Calculations on Sr2TiVO6 (P4/mmm) with PBEsol+U yield a DOS within ~0.2 eV of E_F of 0.195 states/eV per atom, a spin polarization near E_F of 100 % and a maximum site-projected spin moment of 1.065 μ_B.

With revPBE+SOC, we obtain for B2 CoGa (Pm-3m) (-0.8% uniaxial strain along [111]) a DOS within ~0.2 eV of E_F of 0.603 states/eV per atom and an avg. Fermi velocity v_F of 2.544 10⁵ m/s.

With optB88-vdW, we obtain for Ba1 Bi2 Mn1 Nb1 (I-4m2) a DOS within ~0.2 eV of E_F of 0.520 states/eV per atom, a spin polarization near E_F of -42.39 % and a maximum site-projected spin moment of 3.099 μ_B.

Calculations on Ge4 Pd3 Pt1 (Pm) (same cell size and shape as PtNi3Ge4) with rSCAN yield a DOS within ~0.2 eV of E_F of 0.221 states/eV per atom.

With DFT (PBEsol), we obtain for hcp iridium (P6_3/mmc) (-1.5% isotropic strain within the (11-20) plane) a DOS within ~0.2 eV of E_F of 1.194 states/eV per atom.

With r2SCAN+rVV10, we obtain for Si1 Te6 Ti2 (C2/m) (+1% isotropic strain within the (001) plane) a DOS within ~0.2 eV of E_F of 0.396 states/eV per atom.

With DFT (PBEsol), we obtain for As2 Pd2 Sr1 (P4/nmm) a DOS within ~0.2 eV of E_F of 0.523 states/eV per atom.

Calculations on Nb1 S1 Se1 (P-3m1) with PBE+D3(BJ) yield a DOS within ~0.2 eV of E_F of 0.887 states/eV per atom.